Ti3Rh [Cmcm] / HSE06 / volume: 15.6 Å³/atom
SnBrI3 [P2_1, No. 4] / rVV10 (remark: without LO-TO splitting) / top optical phonon: 233 cm-1
Ru2IrSi3 [P4/mmm, No. 123] / LDA / density of states within about 0.2 eV of the Fermi level: 0.534 states/eV per atom
ordered Cs0.5Rb0.5CaSb [P4mm, No. 99] / WC / calculated smallest direct gap: 1.629 eV
BaRaCaSO6 [F-43m] / PBEsol (remark: doubtful: two programs disagree under PBEsol; without LO-TO splitting) / top optical phonon: 704 cm-1
ordered Mg0.4Cd0.6Se [I-4m2, No. 119], -0.5% biaxial strain parallel to (001) / r2SCAN / static permittivity: 8.4
WGe2 [I4/mmm], -1% biaxial strain in the (001) plane / SevenNet-l3i5 (machine-learned potential) / energy relative to the unstrained cell: 3.376 meV/atom / mean in-plane stress, positive in tension: -3.626 GPa
Rb2H2Se [C2/c, No. 15] / r2SCAN / mean distance from the Se site to its 10 nearest neighbours: 3.503 Å